DFT results

ScInN2 (P4/nmm), 2 + 2 superlattice
functional: PET-OMat-S (machine-learned potential)
modulus of rigidity (Hill average): 108.3 GPa
Young's modulus (Voigt–Reuss–Hill average): 269.9 GPa
Poisson's ratio from the Hill-averaged bulk and shear moduli: 0.246
speed of sound (longitudinal, polycrystalline): 7.125 km s⁻¹
polycrystalline shear wave velocity: 4.133 km s⁻¹
Debye temperature from elastic constants: 591.6 K

antiperovskite K3IO
functional: PBEsol
electron effective mass m*: 0.31 m_0